## (001)-oriented polar orthorhombic Hf0.5Zr0.5O2 (space group Pca2_1) between short-circuited hafnium-terminated HfN(111) electrodes, 8 cation planes thick, ordered alloy, rock-salt HfN strained to fit the film, abrupt single-domain model, polarization counted from cubic fluorite, polarized from bottom to top, with one O moved from the film's outermost layer into the electrode at the bottom interface, one per 79 Å², neutral cell, planes counted from the interface that the polarization points away from
r²SCAN+rVV10 results
remark: not checked against measurements; the electrode is strained by up to 5.3%; the film became distorted at an interface
cation ⟨q_Bader⟩ in cation layer 1: 2.15 e
cation ⟨q_Bader⟩ in cation layer 2: 2.67 e
cation ⟨q_Bader⟩ in cation layer 3: 2.67 e
cation ⟨q_Bader⟩ in cation layer 4: 2.67 e
cation ⟨q_Bader⟩ in cation layer 5: 2.67 e
cation ⟨q_Bader⟩ in cation layer 6: 2.63 e

## Al7BN8 (#8), bismuth-on-aluminum substitution, chemically ordered alloy, 4b site, 4 N neighbors, mean bond length 1.88 Å
DD-RSH-CAM results
remark: the carriers may be the host's own; a charge may not be stable
minimum stable charge state: -2 e

## a-Ga-Zn-O (cation ratio Ga:Zn = 1:5), O atom (neighbours Ga at 1.89 Å (which has 4 O), Zn at 1.97 Å (3 O), Zn at 2.06 Å (4 O), Zn at 2.28 Å (5 O); 2.22 Å from the defect) at an O vacancy (charge +2; the missing O was bonded to 4 Zn; nearest metals Zn at 2.1 Å, Zn at 2.4 Å, Zn at 2.6 Å, Zn at 3.0 Å and Ga at 3.2 Å)
r²SCAN with a full core hole results
remark: such values missed their lab check; a learned potential made the glass; includes a lasting rearrangement of the glass
oxygen K-edge absorption threshold shift ΔE relative to the same atom in the absence of the defect: -0.16 eV
E_centroid(with defect) − E_centroid(without defect) for the same atom's O K-edge absorption: -0.26 eV

## MoN (#62), interstitial chlorine atom, alternative low-energy site, Cl kicks out a host N atom and occupies its site, coordinated by 6 Mo and 8 N, 0.10 Å from the nearest ideal N position, with host N displaced off-lattice
r²SCAN+rVV10 on rescaled r²SCAN geometries results
remark: not checked against measurements; the small cell strains the interstitial, raising its energy
relative energy E_rel with respect to the site most favoured by r2SCAN (Cl with 6 Mo and 7 N neighbours, host N pushed off its lattice site, no zero-point correction): 0.19 eV